Calculated properties

aqueous [Ir(OH)4(H2O)2]⁻, octahedral, singlet by ωB97M-V/SMD//B3LYP-D4 with no outer waters → lowest Ir–OH Wiberg bond index 0.43, max Wiberg BO for Ir–hydroxo bonds 0.53, Ir–O(water) Wiberg bond order 0.27